First-principles data

According to DFT (LDA), SnAlScZnN₄ (Pm) has a ΔHf of -1.14 eV atom⁻¹. At the DFT (LDA) level, S-site Br (Br_S) (6-fold site) in La₃NOS₂ (C2/m) (1 out of 8) (remark: doubtful: it includes the strain energy of another functional's geometry) shows an energy of substitution of 0.56 eV. According to RS-DDH, ordered W₀.₂₅Mo₀.₇₅SeTe (Pmm2) has a theoretical maximum gap around the Fermi energy of 1.121 eV and a theoretical energy gap between occupied and unoccupied states of 1.121 eV. At the optPBE-vdW level, Cl-site S (S_Cl) in a sheet of TlRuOCl₄ (1 out of 16) (remark: doubtful: it includes the strain energy of another functional's geometry) shows an energy of substitution of 1.45 eV. At the hybrid DFT (HSE06) level, the (110) surface of InRh₂Fe (Fm3̄m) (slab thickness = 4.4 Å) shows a DOS within ~0.2 eV of EF of 0.356 states/eV per atom, a spin polarisation near the Fermi level of -16.76 % and a largest on-site spin moment of 3.687 Bohr magnetons. At the rev-vdW-DF2 level, Pt substituting for Ag in AgC4N3 (Ima2) (1 in 6) shows a net μ_spin per cell of 1 Bohr magnetons and a largest on-site spin moment of 0.489 Bohr magnetons. According to BEEF-vdW, P-site Sn (Sn_P) (site 5 of 6) in Ga₄InBP₆ (P3m1) (1 out of 24) has a theoretical energy gap between occupied and unoccupied states of 0.000 eV. According to r2SCAN+rVV10, P-site Ge (Ge_P) in dittmarite-type KH₂CoPO₅ (1 out of 4) has a net μ_spin per cell of 13 Bohr magnetons and a largest on-site spin moment of 2.772 Bohr magnetons. At the vdW-DF-C09 level, Ta-site Mn (Mn_Ta) in wolframite-type TaScO₄ (1 out of 8) (remark: doubtful: it includes the strain energy of another functional's geometry) shows an energy of substitution of 6.20 eV. According to r2SCAN+rVV10, the (110) surface of Al₃Ni₃PtCo (P4mm) (slab thickness = 10.0 Å) (remark: doubtful: it includes the strain energy of another functional's geometry) has a surface energy per unit area of 2.26 J/m². At the HSEsol level, Fe3C-type Pt₃Si shows a DOS within ~0.4 eV of EF of 0.208 states/eV per atom. At the DFT (PBEsol) level, a neutral Zn antisite on the La site (Zn_La) in ZnMnLa₂N (P4/mmm) (30-site supercell, all Δμ = 0 relative to the elemental phases) shows an E_form of 2.38 eV.